DFT results

We ran LAK on r²SCAN geometries on an O atom (bonded to 1 In and 2 Zn at 1.85 to 2.04 Å) in amorphous InGaZnO4 of low density (5.24 g/cm³) (defect-free, quenched sample 4) (remark: such values missed their lab check; a learned potential made the glass) and found that its C_Q(¹⁷O) is 4.00 MHz.

We ran r2SCAN meta-GGA on an O atom (bonded to 3 In and 1 Ga; 3.70 Å from the defect) at an O vacancy (charge 0; the missing O was bonded to 4 In; nearest metals In at 1.8 Å, In at 2.2 Å, In at 2.3 Å, In at 2.4 Å and Ga at 3.6 Å) in In-Ga-O in the amorphous phase (In:Ga at. ratio 3:1) (remark: such values missed their lab check; a learned potential made the glass) and found that its C_Q(¹⁷O) is 2.66 MHz and its quadrupole asymmetry parameter η is 0.49.